Calculated properties

Within PET-MAD-S 1.6 (machine-learned potential), Ti₃Mo₃C₂N₄ (P-3m1) is found to have a Hill shear modulus of 172.6 GPa, an E_Hill of 429.5 GPa, an elastic modulus C11 of 468.5 GPa, an elastic modulus C12 of 136.1 GPa, an elastic modulus C13 of 188.3 GPa and an elastic modulus C33 of 582.7 GPa. Ca3Mg2 (P4/mbm) was studied in DFT (PBE), where its Hill shear modulus equals 8.85 GPa, its E_Hill equals 23.48 GPa, its elastic modulus C11 equals 33.40 GPa, its elastic modulus C12 equals 15.60 GPa, its elastic modulus C13 equals 20.90 GPa and its elastic modulus C33 equals 23.62 GPa. In experiments on SiO2 (P6222), the shear modulus is 41.5 GPa (high quartz, high-temperature phase), the Young's modulus is 99.1 GPa (high quartz, high-temperature phase), the Poisson's ratio is 0.194 (high quartz, high-temperature phase), the longitudinal speed of sound is 6.964 km/s (β-quartz, single crystal, 1000 K, Hill average from single-crystal constants, resonance) and the transverse speed of sound is 4.015 km/s (β-quartz, single crystal, 1000 K, Hill average from single-crystal constants, resonance). Within BKS (force field), beta-quartz silicon(IV) oxide is found to have a Hill shear modulus of 23.90 GPa, an E_Hill of 68.53 GPa, a relative energy E_rel (reference: P3121 structure) of 11.43 meV/atom, a Poisson's ratio νH in the Hill approximation of 0.434, a polycrystalline longitudinal elastic wave velocity vl of 9.216 km s⁻¹ and a speed of sound (shear waves, polycrystal) of 3.150 km s⁻¹. CuPt-ordered In₂PAs (R3m) was studied in PET-OMat-S (machine-learned potential), where its Hill shear modulus equals 28.63 GPa, its E_Hill equals 72.72 GPa, its elastic modulus C11 equals 96.86 GPa, its elastic modulus C12 equals 33.60 GPa, its elastic modulus C13 equals 27.54 GPa and its elastic modulus C33 equals 103.6 GPa. NbRuNiSi₂ (I-4m2) was studied in PET-OMat-S (machine-learned potential), where its Hill shear modulus equals 64.53 GPa, its E_Hill equals 173.8 GPa, its elastic modulus C11 equals 244.8 GPa, its elastic modulus C12 equals 161.5 GPa, its elastic modulus C13 equals 146.6 GPa and its elastic modulus C33 equals 310.6 GPa. Within Stillinger-Weber (force field), Cd₅HgSe₅Te (P3m1) is found to have a Hill shear modulus of 25.95 GPa, an E_Hill of 66.44 GPa, an elastic modulus C11 of 85.44 GPa, an elastic modulus C12 of 33.57 GPa, an elastic modulus C13 of 30.73 GPa and an elastic modulus C33 of 92.38 GPa. Within SevenNet-l3i5 (machine-learned potential), Al₃Ga₂P₃Sb₂ (R3m) is found to have a Hill shear modulus of 31.51 GPa, an E_Hill of 81.01 GPa, an elastic modulus C11 of 108.5 GPa, an elastic modulus C12 of 42.40 GPa, an elastic modulus C13 of 37.63 GPa and an elastic modulus C33 of 113.6 GPa. Within MACE-MPA-0 (machine-learned potential), Co2NiAg2CuAl6 (Pmm2) is found to have a Hill shear modulus of 40.52 GPa and an E_Hill of 110.2 GPa. HfSiC₂ (P6₃mc) was studied in PET-OMat-S (machine-learned potential), where its Hill shear modulus equals 56.63 GPa, its E_Hill equals 152.0 GPa, its elastic modulus C11 equals 265.1 GPa, its elastic modulus C12 equals 104.6 GPa, its elastic modulus C13 equals 90.20 GPa and its elastic modulus C33 equals 344.8 GPa. Within PET-MAD-S 1.6 (machine-learned potential), PtPdF₈ (C2) is found to have a Hill shear modulus of 18.45 GPa, an E_Hill of 47.22 GPa, a Poisson's ratio νH in the Hill approximation of 0.280, a polycrystalline longitudinal elastic wave velocity vl of 3.192 km s⁻¹, a speed of sound (shear waves, polycrystal) of 1.766 km s⁻¹ and a θD from elastic constants of 250.9 K. Fe2CoNi (P3m1) was studied in MACE-MPA-0 (machine-learned potential), where its Hill shear modulus equals 48.65 GPa, its E_Hill equals 132.5 GPa, its elastic modulus C11 equals 226.5 GPa, its elastic modulus C12 equals 152.6 GPa, its elastic modulus C13 equals 91.87 GPa and its elastic modulus C33 equals 319.2 GPa. Within MACE-MPA-0 (machine-learned potential), MnZn₃ (Pm-3m) (remark: not the ground state) is found to have a Hill shear modulus of 45.53 GPa, an E_Hill of 116.8 GPa, an elastic modulus C11 of 123.7 GPa, an elastic modulus C12 of 72.60 GPa, an elastic modulus C44 of 66.98 GPa and a Poisson's ratio νH in the Hill approximation of 0.283. CdZn2Te3 (P3m1) was studied in DFT (PBEsol), where its Hill shear modulus equals 19.56 GPa, its E_Hill equals 51.59 GPa, its elastic modulus C11 equals 76.31 GPa, its elastic modulus C12 equals 33.06 GPa and its elastic modulus C13 equals 30.30 GPa. YSc₂N₃ (Immm) was studied in DFT (PBEsol), where its Hill shear modulus equals 145.7 GPa, its E_Hill equals 349.7 GPa, its Poisson's ratio νH in the Hill approximation equals 0.200, its polycrystalline longitudinal elastic wave velocity vl equals 8.826 km s⁻¹, its speed of sound (shear waves, polycrystal) equals 5.405 km s⁻¹ and its θD from elastic constants equals 770.6 K. ScLuTa₂O₈ (P2) was studied in MACE-MPA-0 (machine-learned potential), where its Hill shear modulus equals 64.02 GPa, its E_Hill equals 169.3 GPa, its Poisson's ratio νH in the Hill approximation equals 0.322, its polycrystalline longitudinal elastic wave velocity vl equals 5.534 km s⁻¹, its speed of sound (shear waves, polycrystal) equals 2.834 km s⁻¹ and its θD from elastic constants equals 409.2 K. Within SevenNet-0 (machine-learned potential), Sr₆CN₂Te (P4/mmm) is found to have a Hill shear modulus of 22.59 GPa, an E_Hill of 57.17 GPa, an elastic modulus C11 of 80.66 GPa, an elastic modulus C12 of 23.35 GPa, an elastic modulus C13 of 17.05 GPa and an elastic modulus C33 of 88.95 GPa. NaScFe₂O₄ (P4/mmm) was studied in PET-OMat-S (machine-learned potential), where its Hill shear modulus equals 30.30 GPa, its E_Hill equals 82.13 GPa, its elastic modulus C11 equals 276.7 GPa, its elastic modulus C12 equals 147.5 GPa, its elastic modulus C13 equals 9.86 GPa and its elastic modulus C33 equals 112.7 GPa. InGa₂YN₄ (P3m1) was studied in PET-MAD-S 1.6 (machine-learned potential), where its Hill shear modulus equals 37.09 GPa, its E_Hill equals 102.4 GPa, its elastic modulus C11 equals 228.8 GPa, its elastic modulus C12 equals 93.10 GPa, its elastic modulus C13 equals 94.60 GPa and its elastic modulus C33 equals 269.8 GPa. Within MACE-MPA-0 (machine-learned potential), W₂Mo₂Ge₃Si₅ (Amm2) is found to have a Hill shear modulus of 164.9 GPa, an E_Hill of 397.6 GPa, a Poisson's ratio νH in the Hill approximation of 0.205, a polycrystalline longitudinal elastic wave velocity vl of 7.056 km s⁻¹, a speed of sound (shear waves, polycrystal) of 4.296 km s⁻¹ and a θD from elastic constants of 583.3 K. InGa₃Se₄ (P3m1) was studied in PET-MAD-S 1.6+D3(BJ) (machine-learned potential), where its Hill shear modulus equals 18.35 GPa, its E_Hill equals 46.12 GPa, its elastic modulus C11 equals 90.19 GPa, its elastic modulus C12 equals 26.24 GPa, its elastic modulus C13 equals 11.44 GPa and its elastic modulus C33 equals 37.38 GPa. Within MACE-MPA-0 (machine-learned potential), VNbN2 (P-3m1) is found to have a Hill shear modulus of 142.5 GPa, an E_Hill of 371.7 GPa, an elastic modulus C11 of 517.6 GPa, an elastic modulus C12 of 232.6 GPa, an elastic modulus C13 of 197.2 GPa and an elastic modulus C33 of 564.8 GPa. TaNbP₂ (C2) was studied in PET-OMat-S (machine-learned potential), where its Hill shear modulus equals 111.2 GPa and its E_Hill equals 280.9 GPa. As measured, SiC (3C, F-43m) has a Debye temperature of 1200 K (300 K). As measured, SiC (phase not stated) has a shear modulus of 200 GPa (ceramic), a Young's modulus of 470 GPa (293 K), a Poisson's ratio of 0.17 (dense ceramic), a longitudinal speed of sound of 11.99 km/s (ceramic, armour-grade tile, density 3.152 g/cm3, ultrasonic) and a transverse speed of sound of 7.49 km/s. Within SevenNet-0 (machine-learned potential), carborundum (Imm2) is found to have a Hill shear modulus of 88.01 GPa, an E_Hill of 220.4 GPa, a Poisson's ratio νH in the Hill approximation of 0.252, a polycrystalline longitudinal elastic wave velocity vl of 9.153 km s⁻¹, a speed of sound (shear waves, polycrystal) of 5.269 km s⁻¹ and a θD from elastic constants of 795.5 K. Within MACE-MPA-0 (machine-learned potential), AlWMoNi (F-43m) is found to have a Hill shear modulus of 39.34 GPa, an E_Hill of 110.8 GPa, an elastic modulus C11 of 229.4 GPa, an elastic modulus C12 of 185.2 GPa, an elastic modulus C44 of 57.88 GPa and a Poisson's ratio νH in the Hill approximation of 0.408. Within GFN1-xTB (tight binding), Ga₄SbAs₃ (P-43m) (same cell size and shape as In₄SbAs₃) is found to have a Hill shear modulus of 19.19 GPa, an E_Hill of 45.73 GPa, an elastic modulus C11 of 46.05 GPa, an elastic modulus C12 of 14.03 GPa, an elastic modulus C44 of 21.66 GPa and a Poisson's ratio νH in the Hill approximation of 0.192. B6AlSb7 (Cm) was studied in PET-OMat-S (machine-learned potential), where its Hill shear modulus equals 63.42 GPa and its E_Hill equals 152.5 GPa. Na4HgSb2 (R-3m) was studied in PET-OMat-S (machine-learned potential), where its Hill shear modulus equals 7.78 GPa, its E_Hill equals 20.16 GPa, its elastic modulus C11 equals 32.47 GPa, its elastic modulus C12 equals 7.97 GPa, its elastic modulus C13 equals 4.80 GPa and its elastic modulus C33 equals 48.81 GPa. Within MACE-MPA-0 (machine-learned potential), SrAl2ZrO6 (P-3m1) is found to have a Hill shear modulus of 50.87 GPa, an E_Hill of 137.0 GPa, an elastic modulus C11 of 174.2 GPa, an elastic modulus C12 of 119.2 GPa, an elastic modulus C13 of 126.9 GPa and an elastic modulus C33 of 286.3 GPa. In₃Au₅S₄ (C2/m) was studied in MACE-MPA-0 (machine-learned potential) (remark: doubtful: it relaxed to a cell whose proportions differ from the given one's by over 8%), where its Hill shear modulus equals 6.11 GPa and its E_Hill equals 17.07 GPa. Sc7AlN8 (P2/m) was studied in PET-OMat-S (machine-learned potential), where its Hill shear modulus equals 145.8 GPa, its E_Hill equals 350.8 GPa, its Poisson's ratio νH in the Hill approximation equals 0.203, its polycrystalline longitudinal elastic wave velocity vl equals 9.639 km s⁻¹, its speed of sound (shear waves, polycrystal) equals 5.883 km s⁻¹ and its θD from elastic constants equals 865.1 K. Within SevenNet-l3i5 (machine-learned potential), HfZrN₂ (C2/m) (C2/m site ordering) is found to have a Hill shear modulus of 122.3 GPa, an E_Hill of 316.3 GPa, a highest zone-center phonon frequency of the computed cell of 487.8 cm^-1, an E − E(C2 ordering) of -0.013 meV/atom, a Poisson's ratio νH in the Hill approximation of 0.293 and a polycrystalline longitudinal elastic wave velocity vl of 6.355 km s⁻¹. Zr₃Co₃GeSi₂ (P-6) was studied in SevenNet-l3i5 (machine-learned potential), where its Hill shear modulus equals 58.16 GPa, its E_Hill equals 156.2 GPa, its elastic modulus C11 equals 219.8 GPa, its elastic modulus C12 equals 120.8 GPa, its elastic modulus C13 equals 143.2 GPa and its elastic modulus C33 equals 242.4 GPa.